First-principles data

* Bi, (11-20) film, about 9 Å thick, with Sn for the outermost Bi: PBEsol workfunction 4.30 eV
* MnS (space group R-3m): rSCAN maximum local spin moment 4.220 μ_B [measured: MnS (α, Fm-3m): ordered moment = 5 μB (for Mn, low temperature, neutron diffraction)]
* Li5PCl2 (space group P2/m): PBE average bond length from P to its 8 closest atoms 2.459 Å
* TaWSe4 (tantalum tungsten selenide) (space group Pmmn), 2D form, thickness 1 layer: PBE+D3(BJ) average distance from each atom to its closest neighbor 2.556 Å, out-of-plane distance between the outermost atoms 3.406 Å, length of lattice vector a 3.366 Å, unit-cell parameter b 5.838 Å
* Pb4SnSeTe4 (space group Imm2): HSE06 computed direct gap Eg,dir 0.804 eV
* AuYS2 (gold yttrium sulfide) (space group P3m1), (11-20) slab, film 8.8 angstroms in thickness: r2SCAN ionization potential 4.31 eV
* β-Si3N4 (space group P63/m), neutral N vacancy (site 2 of 2), 28-atom cell: PBEsol total spin magnetic moment of the cell 0.999 μ_B, maximum local spin moment 0.101 μ_B
* ordered Ta0.5Nb0.5Se4 (100) surface (space group P422), film 6.0 angstroms in thickness: PBE density of electronic states g(E) within roughly 0.2 eV on either side of the Fermi level 0.466 states/eV per atom
* Ga2Al3Sb5 (space group Cm): r2SCAN length of lattice vector a 7.553 Å, unit-cell parameter b 4.362 Å, unit-cell parameter c 17.95 Å
* TeSe2 (space group P1): AM05 (remark: doubtful: it includes the strain energy of another functional's geometry) mixing energy relative to Te and Se in the P3121 structure -15.64 meV per atom
* BiSb3Te6, sheet: HSE06 computed max. energy gap near EF 1.037 eV, computed energy gap between occupied and unoccupied states 1.037 eV
* SnSiGeO6 (space group P1), neutral O vacancy (site 5 of 6), 27-atom cell: HSE06 computed max. energy gap near EF 4.377 eV, computed energy gap between occupied and unoccupied states 4.377 eV
* ordered MgSe0.75Te0.25 (space group Cm), biaxially strained by -1.5% in the (001) plane ({10-11} in parent hexagonal indices): HSE06 computed max. energy gap near EF 2.891 eV, computed energy gap between occupied and unoccupied states 2.891 eV
* Ni3Al4 (space group C2/m), (001) surface, 9.1 Å film: LDA workfunction 4.39 eV
* ordered Sn0.25Si0.75 (11-20) surface (space group P3m1), d_slab = 10.0 Å, hydrogen termination: PET-OMat-S (machine-learned potential) surface formation energy with respect to the bulk and H2 molecules 0.018 J m-2
* HfSnS2Se2 (space group P2/m), 2D form, thickness 1 layer: LDA (remark: doubtful: it includes the strain energy of another functional's geometry) formation enthalpy -0.86 eV/atom
* magnesium antimonate (100) surface (space group P4_2/mnm), film 9.5 angstroms in thickness: LDA (remark: doubtful: it includes the strain energy of another functional's geometry) surface energy γ 1.61 J m-2
* Na3Cl2Br (space group I4/mmm), neutral Na vacancy (next to 4 Br and 2 Cl), 30-atom cell, from the pure elements: PBEsol+D3 (remark: doubtful: it includes the strain energy of another functional's geometry) formation enthalpy 4.85 eV
* BeGeAs2 (space group R3m), Ga replacing Ge, 1/7 substitution: r²SCAN+D3(BJ) density of electronic states g(E) within roughly 0.4 eV on either side of the Fermi level 0.124 states/eV per atom
* magnesium metavanadate (space group C2/m), neutral O-site vacancy (2-fold site), 27-atom supercell: PBEsol maximum displacement of a host atom from its unrelaxed position 0.326 Å
* Nb2RhGa intermetallic (space group Pmmm), (110) slab, film 9.3 angstroms in thickness: PBEsol density of electronic states g(E) within roughly 0.2 eV on either side of the Fermi level 0.701 states/eV per atom
* Li2F (lithium fluoride) (space group P-3m1), C replacing F, 1/9 substitution: PBE ΔE_sub 8.00 eV
* ordered Hf0.75Zr0.25N (space group Pm-3m), neutral N-site vacancy (next to 4 Hf and 2 Zr), 32-atom supercell: r2SCAN average displacement of first-nearest-neighbor atoms away from the defect site -0.022 Å, maximum displacement of a host atom from its unrelaxed position 0.084 Å
* chalcopyrite magnesium silicon arsenide, neutral Si self-interstitial, 32-atom supercell, referenced to the pure elements: PBEsol formation enthalpy 2.67 eV